CdSbSe3 [R-3] / MACE-MPA-0+D3(BJ) (machine-learned potential) (remark: without LO-TO splitting) / maximum zone-center phonon frequency (no LO-TO splitting): 237 cm-1
Na2LaBiTe3S [Pm] / GGA-PBEsol / Hill shear modulus: 15.74 GPa / polycrystalline Young's modulus (Hill): 40.11 GPa / highest phonon frequency at q = 0 for the cell used in the calculation: 210.2 cm-1 / energy of mixing ΔE_mix (reference states: Na2LaBiTe4 and Na2LaBiS4, both in space group P2/m): 4.925 meV per atom / Poisson's ratio ν_H in the Hill approximation: 0.275 / polycrystalline longitudinal sound velocity: 3.043 km s⁻¹
SnNb3C2Ge2 [Pmm2] / GGA-PBEsol / formation energy: 0.42 eV/atom
In4AlSb5 [R3m] / HSE / calculated direct gap E_g,dir: 0.576 eV
MgNaAgSnS4 [I-4], uniaxially strained by +1.6% along [001] / r²SCAN / E_strain: 0.362 meV per atom / σ (uniaxial, tension positive): 0.302 GPa
K2MgCdSb2 [P-4m2] / GGA-PBEsol / elastic stiffness constant C33: 37.43 GPa / elastic stiffness constant C44: 10.98 GPa / Poisson's ratio ν_H in the Hill approximation: 0.253 / polycrystalline longitudinal sound velocity: 3.296 km s⁻¹ / S-wave velocity of the polycrystalline material: 1.897 km s⁻¹ / Debye temperature (elastic): 199.4 K
Sc3Bi2S [Immm] / PET-OMAD-S (machine-learned potential) / formation energy: -1.09 eV/atom
MgGaAlSeS2Te [P1], biaxial ε_∥ = +0.8%, (001) plane / HSE / calculated electronic band gap: 2.95 eV
Li2SiSe3 [Imm2] / r²SCAN / lowest zone-center optical phonon frequency (negative if imaginary): 56.60 cm-1
LaAsO3 [R3m] / GGA-PBEsol / static refractive index n(0) averaged over directions: 1.860 / Δn (n_e − n_o): -0.086
LiScNiSi [F-43m] / BLYP / K_0: 104 GPa
BaAg3Pb [I4mm] / r²SCAN / formation energy: -0.23 eV/atom